compound, symmetry, functional, result
HoAgCdZn, F-43m, "PBEsol, quasi-harmonic to first order", average linear thermal expansion coefficient at 300 K (PBEsol) 17.2 ×10⁻⁶ K⁻¹; PBEsol mean coefficient of linear thermal expansion (CLTE) between 300 and 1000 K 17.6 ×10⁻⁶ K⁻¹; PBEsol Grüneisen parameter γ at 300 K 2.02; (∂P/∂T)_V at 300 K from PBEsol 4.30 MPa/K
alpha-quartz germanium oxide, -, "r2SCAN, averaged at 300 K", ⟨mh*⟩ 8.087 m0